Computed values

monoclinic GeHfSiN<sub>4</sub> [P2<sub>1</sub>/m, no. 11]
functional: LAK
remark: doubtful: it includes the strain energy of another functional's geometry
ΔE<sub>mix</sub> vs. P21/m GeSi<sub>2</sub>N<sub>4</sub> and P21/m GeHf<sub>2</sub>N<sub>4</sub>: 62.32 meV atom⁻¹

monoclinic Ge<sub>2</sub>HfSi<sub>3</sub>N<sub>8</sub> [Pm, no. 6]
functional: PET-MAD-S 1.6+D3(BJ) (machine-learned potential)
remark: doubtful: the cell and its end members may not have kept one structure
ΔE<sub>mix</sub> vs. P21/m GeSi<sub>2</sub>N<sub>4</sub> and P21/m GeHf<sub>2</sub>N<sub>4</sub>: 96.85 meV atom⁻¹

monoclinic Ge<sub>2</sub>Hf<sub>3</sub>SiN<sub>8</sub> [Pm, no. 6]
functional: PET-MAD-S 1.6+D3(BJ) (machine-learned potential)
remark: doubtful: the cell and its end members may not have kept one structure
ΔE<sub>mix</sub> vs. P21/m GeSi<sub>2</sub>N<sub>4</sub> and P21/m GeHf<sub>2</sub>N<sub>4</sub>: 83.22 meV atom⁻¹